DFT results

DFT-HSE06 run on monoclinic Ga6AlP2As5 [Cm] finished: calculated largest gap near E_F = 1.840 eV, calculated electronic gap between occupied and empty levels = 1.840 eV
HSEsol run on rhombohedral Hf2ZrC2 [R-3m], B substitutional on C, substitution level 1/14 finished: density of states within about 0.4 eV of the Fermi energy = 0.366 states/eV per atom
r2SCAN+rVV10 run on monoclinic Cs4RuO4 (010) surface [C2/m], 13.2 Å slab finished: maximum local spin moment = 1.105 μB
WC run on tetragonal CeNiB4 [I4/mmm], neutral Ni on the B site (3-fold site), supercell of 24 atoms finished: density of states within about 0.4 eV of the Fermi energy = 0.898 states/eV per atom
HISS+SOC run on Cu2P, slab cut parallel to the (111) plane, ~12 Å thick, outermost Cu replaced by Pd finished: calculated bandgap = 0.00 eV
LDA (VWN) run on rhombohedral Mg2RhAl3 [R-3m], Ir substitutional on Rh, dopant: Ir, 25% finished: density of states within about 0.4 eV of the Fermi energy = 0.359 states/eV per atom
PET-OMat-S (machine-learned potential) run on monoclinic BeHg3Zn2Te6 [Cm], Bi substitutional on Te (next to 1 Hg and 3 Zn), substitution level 1/18 finished: energy of substitution = 1.51 eV
PET-OMAD-S (machine-learned potential) run on hexagonal Ti4C2AsSe [P-6m2], neutral Ti self-interstitial, 32-atom supercell, referenced to the pure elements finished: defect formation enthalpy ΔH_f = 3.48 eV
DFT-HSE06 run on La2BiO5 [P1] finished: unit-cell edge length a = 5.666 angstrom, lattice parameter b = 17.00 angstrom, unit-cell edge length c = 5.590 angstrom
HISS run on orthorhombic YRhGa (010) surface [Pnma], 4.3 Å slab (remark: doubtful: it includes the strain energy of another functional's geometry) finished: surface energy per unit area = 1.46 J/m2
DFT-HSE06 run on Au3Ag4Sn2 [C2/m], (001) surface, 16.7 Å film finished: calculated bandgap = 0.00 eV
rVV10 run on monoclinic Ge3BiGaTe6 [Cm] (remark: doubtful: the average over energy may be far from the value at the Fermi level itself, and can even change the other way) finished: density of states within about 0.4 eV of the Fermi energy = 0.370 states/eV per atom
DFT-PBEsol run on trigonal RbLiSiF6 [P312], neutral F vacancy defect, 27-atom supercell, referenced to the pure elements finished: defect formation enthalpy ΔH_f = 6.30 eV
DFT-r2SCAN run on Sc2HfRu3 [P-3m1], neutral Ru vacancy (next to 3 Hf and 5 Sc), 36-atom cell finished: mean outward relaxation of the nearest neighbours around the defect = 0.002 angstrom, max. displacement of host atoms = 0.037 angstrom
MVS run on tetragonal Ni8Sb (001) surface [I4/mmm], 7.2 Å slab finished: density of states within about 0.2 eV of the Fermi energy = 1.586 states/eV per atom, spin polarization ratio near the Fermi energy = -72.88 %, maximum local spin moment = 0.669 μB
DFT-r2SCAN run on hexagonal La2Pd2SiAs (11-20) surface [P-6m2], 10.7 Å slab finished: mean distance to the closest neighbouring atom = 2.663 angstrom, z_max − z_min of the slab's atomic positions = 9.048 angstrom, smallest interatomic separation = 2.411 angstrom
DFT-PBEsol run on tetragonal Pd4Zn2GaSn [P4/mmm], Al substitutional on Zn (14-fold site), substitution level 1/8 finished: energy of substitution = -0.46 eV
DFT-PBEsol run on monoclinic Mg3ZnAl (110) surface [C2/m], 4.2 Å slab (remark: doubtful) finished: density of states within about 0.2 eV of the Fermi energy = 0.630 states/eV per atom
N12 run on tetragonal Ta2Nb5 (110) surface [I4/mmm], 4.6 Å slab finished: density of states within about 0.2 eV of the Fermi energy = 1.510 states/eV per atom
DFT-r2SCAN run on tetragonal In7AsSb6 [I-4m2], neutral In vacancy defect (site 2 of 4), supercell of 28 atoms finished: mean outward relaxation of the nearest neighbours around the defect = -0.348 angstrom, max. displacement of host atoms = 0.370 angstrom
DFT (LDA) run on trigonal CoTeS [P3m1], nanosheet, thickness of 4 layers (remark: doubtful) finished: workfunction = 4.71 eV
DFT-PBEsol run on SbSe2, sheet finished: IP = 5.05 eV
DFT (LDA) run on trigonal HfZr2C3 (10-10) surface [P-3m1], 14.2 Å slab (remark: doubtful: it includes the strain energy of another functional's geometry) finished: surface energy per unit area = 4.05 J/m2
SevenNet-l3i5 (machine-learned potential) run on tetragonal PtAuCuIn [I-4m2], Fe substitutional on Pt, substitution level 1/8 finished: energy of substitution = 1.35 eV
r2SCAN+rVV10 run on hexagonal Mg5Ni [P-62m] finished: density of states within about 0.4 eV of the Fermi energy = 0.423 states/eV per atom
TM run on orthorhombic MnSe [Amm2] finished: maximum local spin moment = 4.127 μB
DFT-HSE06 run on tetragonal LaAuAgGe2 (100) surface [I-4m2], 8.7 Å slab finished: density of states within about 0.2 eV of the Fermi energy = 0.410 states/eV per atom
DFT-PBEsol run on monoclinic Cd2Hg2MgZn5Se10 [Pm] finished: E_onset (α = 10 μm⁻¹) = 2.245 eV, reflectance at 589 nm = 26.95 %, real part of the complex refractive index at 589 nm = 3.101, real part of the complex refractive index at 193 nm = 2.040, k (193 nm) = 1.788
DFT-PBEsol run on tetragonal Zr3Ag5 [P4/mmm] (remark: without LO-TO splitting) finished: top zone-centre optical mode = 219 cm^-1
DFT-PBEsol run on famatinite Cu3SbS4, In substitutional on Cu (site 2 of 2), substitution level 1/12 finished: energy of substitution = 0.04 eV
DFT-r2SCAN run on tetragonal Sr2CaInN [P4/mmm] finished: unit-cell edge length a = 5.334 angstrom, unit-cell edge length c = 4.867 angstrom
DFT-r2SCAN run on monoclinic V3W6Cr2 [C2/m] finished: formation energy = 0.01 eV/atom